Within harmonic transition-state theory on rev-vdW-DF2, the ligand-loss step Al(dmap)(CH3)2* → Al(CH3)2* + dmap* on the Al-terminated (10-11) facet of Ni2Al3 (dmap: 1-dimethylamino-2-propoxide) (remark: this method missed its lab check on barriers; the barrier may be too low, as DFT didn't follow the whole path; DFT didn't follow the whole path) is found to have a 200 °C forward rate constant, log10(k/s⁻¹) of 7.7, a 300 °C forward rate constant, log10(k/s⁻¹) of 8.6, a 400 °C forward rate constant, log10(k/s⁻¹) of 9.2, a log10 kb (s⁻¹ per site, unit coverages) at 300 °C of 5.5 and a log10 γ at 300 °C, γ = reaction probability per gas-surface collision of 0.0.
the reaction Ru(EtCp)(dmpd)* + O* → Ru(CH3C(CH)CHC(CH2)CH3)(EtCp)* + OH* on Ru(10-15) precovered with 5.9 O per nm² (1.69 nm² cell, dmpd: 2,4-dimethylpentadienyl) was studied in harmonic transition-state theory on r²SCAN+rVV10//rev-vdW-DF2 (remark: the same calculation in rev-vdW-DF2 missed its lab check on clean surfaces' barriers; the layer rearranges into a higher form than its reference, and a lower one may exist; the barrier may be far too high, as the path may not begin at the reactant's lowest pose; the search may have missed a lower arrangement of the layer; may be too fast, as any rise to the separated fragments isn't counted), where its log10 of the forward rate coefficient in s⁻¹ per surface site at 200 °C, for unit coverages of the reactants equals -4.7, its log10 of the forward rate coefficient in s⁻¹ per surface site at 300 °C, for unit coverages of the reactants equals -1.6 and its log10 of the forward rate coefficient in s⁻¹ per surface site at 400 °C, for unit coverages of the reactants equals 0.5.
Within harmonic transition-state theory on r²SCAN+rVV10//rev-vdW-DF2, the reaction Rh(cyclo[CH2CH2CHCHCH2CHCHCH])(acac)* → Rh(acac)* + cyclo[CH2CH2CHCHCH2CHCHCH]* on Rh(211) (acac: acetylacetonate) (remark: the same calculation in rev-vdW-DF2 missed its lab check on barriers; an adsorbate's ring lies on the surface, and has nearly left its metal; the slab's lower magnetic state isn't used) is found to have a 200 °C forward rate constant, log10(k/s⁻¹) of 7.2, a 300 °C forward rate constant, log10(k/s⁻¹) of 8.2 and a 400 °C forward rate constant, log10(k/s⁻¹) of 8.8.
Within harmonic transition-state theory on r²SCAN+rVV10//rev-vdW-DF2, the reaction MoHCp(CO)* → MoH(Cp)* + CO* on Mo(110) (remark: the same calculation in rev-vdW-DF2 missed its lab check on barriers; only an estimate, as no saddle converged) is found to have a 200 °C forward rate constant, log10(k/s⁻¹) of 3.2, a 300 °C forward rate constant, log10(k/s⁻¹) of 5.0 and a 400 °C forward rate constant, log10(k/s⁻¹) of 6.3.
Within harmonic transition-state theory on r²SCAN+rVV10//rev-vdW-DF2, SiH3N(CH3)2* dissociation into SiH2N(CH3)2* and H* on Si-terminated TaSi2(10-12) with 6.5 preadsorbed I atoms per nm² (slab area 1.53 × 10⁻¹⁴ cm² per cell) (remark: the same calculation in rev-vdW-DF2 missed its lab check on clean surfaces' barriers; the surface itself rearranges; an adsorbed state may be short-lived; it may split as it lands; the search may have missed a lower arrangement of the layer; may be too fast, as any rise to the separated fragments isn't counted) is found to have a 200 °C forward rate constant, log10(k/s⁻¹) of -10.9, a 300 °C forward rate constant, log10(k/s⁻¹) of -7.4 and a 400 °C forward rate constant, log10(k/s⁻¹) of -4.9.
Within harmonic transition-state theory on r²SCAN+rVV10//rev-vdW-DF2, the surface reaction CH3CH2OH_ads → CH2CH2OH_ads + H_ads on Ir(111) with 7.8 × 10¹⁴ cm⁻² of preadsorbed Cl (slab area 1.03 × 10⁻¹⁴ cm² per cell) (remark: the same calculation in rev-vdW-DF2 missed its lab check on clean surfaces' barriers; the layer rearranges into a higher form than its reference, and a lower one may exist; the barrier may be too high, as the path starts above the reactants' lowest state; the search may have missed a lower arrangement of the layer) is found to have a 200 °C forward rate constant, log10(k/s⁻¹) of -2.0, a 300 °C forward rate constant, log10(k/s⁻¹) of 0.3, a 400 °C forward rate constant, log10(k/s⁻¹) of 2.0 and a log10 kb (s⁻¹ per site, unit coverages) at 300 °C of 10.1.
Within harmonic transition-state theory on rev-vdW-DF2, CH3* → CH2* + H* over Ni/Si-terminated NiSi(111) already carrying 5.2 CH3/nm² (slab area 1.16 × 10⁻¹⁴ cm² per cell) (remark: this method missed its lab check on clean surfaces' barriers) is found to have a 200 °C forward rate constant, log10(k/s⁻¹) of 5.5, a 300 °C forward rate constant, log10(k/s⁻¹) of 6.8 and a 400 °C forward rate constant, log10(k/s⁻¹) of 7.7.
Within harmonic transition-state theory on RPBE//rev-vdW-DF2, the reaction Zr(C2H5)Br3* → ZrBr3* + C2H5* on Al-terminated D023-ZrAl3(110) is found to have a 200 °C forward rate constant, log10(k/s⁻¹) of 9.8, a 300 °C forward rate constant, log10(k/s⁻¹) of 10.5, a 400 °C forward rate constant, log10(k/s⁻¹) of 11.0 and a log10 kb (s⁻¹ per site, unit coverages) at 300 °C of 9.9.
Within harmonic transition-state theory on RPBE//rev-vdW-DF2, the reaction TiCl4* + SiI3* → TiCl3* + SiClI3* on TiSi2(131) (C54) with a mixed Si/Ti termination (axis convention a < b < c) (remark: the saddle has no imaginary mode on a rigid slab; close to its periodic image, so may depend on the cell's size; a much lower path may exist; a reactant or product has no intact minimum; further bonds break past the saddle) is found to have a log10 of the forward rate coefficient in s⁻¹ per surface site at 200 °C, for unit coverages of the reactants of -7.5, a log10 of the forward rate coefficient in s⁻¹ per surface site at 300 °C, for unit coverages of the reactants of -3.9 and a log10 of the forward rate coefficient in s⁻¹ per surface site at 400 °C, for unit coverages of the reactants of -1.4.
the reaction CuH* → Cu* + H* on Al/Cu-terminated θ-CuAl2(101) was studied in harmonic transition-state theory on r²SCAN+rVV10//rev-vdW-DF2 (remark: the same calculation in rev-vdW-DF2 missed its lab check on barriers), where its 200 °C forward rate constant, log10(k/s⁻¹) equals 13.0, its 300 °C forward rate constant, log10(k/s⁻¹) equals 13.0, its 400 °C forward rate constant, log10(k/s⁻¹) equals 13.0 and its log10 kb (s⁻¹ per site, unit coverages) at 300 °C equals 11.1.
the dissociation of MoO2Br2* into MoO2Br* and Br* on the Si-terminated (112) surface of tetragonal MoSi2 precovered with 6.5 Br atoms/nm² (slab area 1.24 × 10⁻¹⁴ cm² per cell) was studied in harmonic transition-state theory on r²SCAN+rVV10//rev-vdW-DF2 (remark: the same calculation in rev-vdW-DF2 missed its lab check on clean surfaces' barriers; the surface itself rearranges; it may split as it lands; the layer has a lower arrangement that the search missed; no saddle, and the path may rise further; may be too fast, as any rise to the separated fragments isn't counted), where its 200 °C forward rate constant, log10(k/s⁻¹) equals 3.5, its 300 °C forward rate constant, log10(k/s⁻¹) equals 5.1 and its 400 °C forward rate constant, log10(k/s⁻¹) equals 6.2.